alpha-quartz silica, complex of a magnesium-on-silicon substitution and a missing oxygen atom, charge -1, spin 1/2, about C1 symmetry, nucleus: Mg with 3 O at 1.82 to 1.85 Å, part of the defect, 3.22 Å from the atom with the most spin / DD-PBE0 on HSE06 geometries (remark: the isotropic part lacks core polarization) / isotropic ²⁵Mg hyperfine coupling a: -2.61 MHz / axial ²⁵Mg hyperfine coupling b (A∥ = a + 2b): -0.80 MHz
the reaction Ta((CH3)3CNH)(NH2)* → Ta((CH3)3CN)(NH2)* + H* on N-terminated ε-TaN(10-11) / harmonic transition-state theory on rev-vdW-DF2 (remark: this method missed its lab check on barriers; the barrier may be too low, as DFT didn't follow the whole path) / log10 of the forward rate constant in s⁻¹ (200 °C): 8.4 / log10 of the forward rate constant in s⁻¹ (300 °C): 9.4 / log10 of the forward rate constant in s⁻¹ (400 °C): 10.1 / log10 of the backward rate constant in s⁻¹ (300 °C, per site at unit coverages): -1.6
Ta(NMe2)5 adsorbed on Ge(100)-(2×1), with one Cl on each dimer atom, molecularly adsorbed at 0.78 per nm² / rev-vdW-DF2//r2SCAN+rVV10 (remark: not checked against measurements; the gap nearly closes, so it's sensitive to the cell and method) / adsorption energy (negative if bound): -0.73 eV
β-Si₃N₄(0001) with mixed NH₂ (6.0 per nm²) and NH (6.0 per nm²) termination, reaction N-MoF5* + NH3 → N-MoF4(NH2)* + HF (co-reactant's ligand exchange; following N-H* + MoF6 → N-MoF5* + HF; the grafted Mo is bonded to one N of the surface; one surface proton has also moved), 1.50 nm² surface cell / rev-vdW-DF2//r2SCAN+rVV10 (remark: r2SCAN+rVV10 missed its lab check on barriers; the saddle may be that of another motion) / activation barrier (from the adsorbed state): 0.66 eV / transition-state energy (relative to the separated reactants): 0.23 eV / reverse barrier (from the adsorbed products): 0.16 eV / overall barrier (largest rise from any state to a later one, desorption included): 1.03 eV
InGaZnO₄ (amorphous), H atom (of a hydroxyl; nearest O at 0.992 and 1.77 Å; its O has Ga at 1.88 Å (which has 4 O), Zn at 2.06 Å (5 O)) at interstitial H (charge +1; as a hydroxyl; nearest metals Zn at 2.3 Å, Ga at 2.4 Å, Zn at 2.8 Å, In at 3.0 Å and Ga at 3.1 Å) / DFT (r2SCAN) (remark: such values missed their lab check, which had only other elements; a learned potential made the glass; the structure isn't a minimum in HSE06; includes a lasting rearrangement of the glass) / quadrupole coupling C_Q of ²H: 0.218 MHz / field-gradient asymmetry η: 0.03
gas-phase dissociative electron attachment e⁻ + IrCp(CO)(OH2) → IrCp(CO)⁻ + H2O / B2GP-PLYP-D3(BJ)//ωB97X-D3(BJ) (remark: not checked against measurements) / thermochemical threshold energy at 0 K: -0.82 eV
gas-phase DI process e⁻ + C₂H₅I → 2e⁻ + CH₂I⁺ + CH₃, parent molecule: iodoethane / B2GP-PLYP-D3(BJ)//ωB97X-D3(BJ) (remark: this method's mean absolute error is over its lab check's limit) / thermochemical threshold energy at 0 K: 12.03 eV
amorphous In-Ga-Zn oxide (In:Ga:Zn = 3:1:2), O atom (bonded to 1 In, 1 Ga and 2 Zn at 1.84 to 2.13 Å), defect-free, quenched sample 2 / DFT (r2SCAN) (remark: such values missed their lab check; a learned potential made the glass) / quadrupole coupling C_Q of ¹⁷O: -2.23 MHz / field-gradient asymmetry η: 0.21
gaseous AlH2(CF3), name: dihydrido(trifluoromethyl)aluminium / ωB97X-D3(BJ) / Al-H distance (center to ligand): 1.573 Å / Al-C distance: 2.025 Å / C-Al-H angle: 117 degrees / H-Al-H angle: 126 degrees
gas-phase dissociative electron attachment e⁻ + V(iPr)Cl3 → V(iPr)Cl2⁻ (rearranged) + Cl / B2GP-PLYP-D3(BJ)//ωB97X-D3(BJ) (remark: not checked against measurements; spin-contaminated) / thermochemical threshold energy at 0 K: 1.34 eV
Si(100)-p(2×2) (clean, buckled dimers), Ti atom (in Br3Ti; bonded to 3 Br, and to 4 Si of the surface) of reacted TiBr4 (split into Br3Ti (on Si) and Br (on Si)), 0.85 nm⁻² coverage / PBEsol ΔSCF on r2SCAN+rVV10 geometries (remark: not checked against measurements; other products may be lower; less sure, as electrons probably drifted into a level that the hole pulls down; less sure for a transition metal in a compound) / core-level Ti 2p3/2 binding-energy shift (relative to Ti bonded to 4 Br in gaseous TiBr4): -3.37 eV
gas-phase dissociative electron attachment e⁻ + AlMe2(hfac) → AlMe2 + hfac⁻, hfac: hexafluoroacetylacetonato / PBE0-D3(BJ)//ωB97X-D3(BJ) (remark: not checked against measurements) / thermochemical threshold energy at 0 K: 1.85 eV